DFT results

rhombohedral CdI₂ (R3̄m, No. 166), free-standing 2D crystal, 3 layers / rVV10 / electron affinity (EA) 4.3 eV
Ag4Al5 (I4/mmm), (100) surface, 17.1 Å film / DFT (LDA) (remark: doubtful: it includes the strain energy of another functional's geometry) / surface energy γ 1.1 J/m^2
MgPb3S2Se2 (R3m), Sb substituting for Pb (next to 6 S), 1 in 12 / PET-MAD-S 1.6 (machine-learned potential) / energy of substitution 1.6 eV
tetragonal Cu₃AlTe₄ (I4̄2m, No. 121), neutral Cu-site vacancy (site 1 of 2), 32-atom cell, from the pure elements / r²SCAN+SOC (remark: doubtful: it includes the strain energy of another functional's geometry) / defect formation enthalpy ΔHf 0.9 eV
monoclinic MnFe₂Pt₈ (C2/m, No. 12) / DFT-r2SCAN / enthalpy of formation -0.3 eV per atom
In2Al4As3Sb3 (P3m1), Sn substituting for Sb (site 3 of 3), 1 in 12 / r²SCAN+D3(BJ)-ATM (remark: doubtful: the moment doesn't fit the electron count, so bands are partly filled on this k-mesh) / M_tot per cell 0.555 μB / maximum local spin moment 0.089 μB
Ca3ZnO4 (Pmn21), neutral Zn-on-Ca antisite (site 1 of 2), 32-atom cell, from the pure elements / DFT-r2SCAN / defect formation enthalpy ΔHf 3.4 eV
BaMnFeAs2 (I-4m2), Cu substituting for Mn, 1 in 5 / DFT-r2SCAN / lattice constant a 4.105 angstrom / lattice parameter c 13.23 angstrom / mean dopant-site bond length (CN = 4) 2.468 angstrom / relative change in volume per atom 0.078 %
triclinic Cd₃Hg₃S₅Se (P1, No. 1), neutral Cd-site vacancy (site 2 of 3), 36-atom cell, from the pure elements / DFT-r2SCAN / defect formation enthalpy ΔHf 3.8 eV
TiCoSn (Pnma) / DFT-PBEsol / enthalpy of formation -0.4 eV per atom
trigonal GaAl₅N₃P₃ (P3m1, No. 156), Te incorporated on the P sublattice (next to 4 Al), 1 in 12 / SOGGA11 (remark: doubtful) / energy of substitution 1.6 eV
tetragonal Cs₂AgPbBr₆ (I4/m, No. 87) / DFT-HSE06 / enthalpy of formation -1.2 eV per atom